Computed values

Ga1 O4 P1 (space group Pnma, no. 62), using the InPO₄ cell parameters
functional: rSCAN
electron effective mass m*: 0.41 m0

Bi1 Sb1 Te3, atomically thin sheet, uniaxial strain εyy = -0.75%, y in-plane and ⊥ shortest lattice vector
functional: PBEsol
strain energy Es: 0.360 meV per atom
in-plane uniaxial stress (+ tensile, − compressive): -0.413 N/m